Computed values

HSE06 gives ScIn3 (I4/mmm, No. 139) (lattice fixed to that of YIn3) an average DOS within approximately ±0.2 eV of the Fermi level of 0.490 states/eV per atom and an average Fermi velocity of 8.146 10⁵ m/s.

r2SCAN predicts that V2W (P-3m1, No. 164) has an average DOS within approximately ±0.2 eV of the Fermi level of 1.200 states/eV per atom, an average Fermi velocity of 3.360 10⁵ m/s, a ħω_p (directional average) of 6.242 eV, an intraband plasma frequency ω_p (E ∥ ab) of 6.343 eV, a c-axis unscreened plasma energy of 6.037 eV and a ρ_0λ averaged over transport directions of 5.751 10⁻¹⁶ Ω m².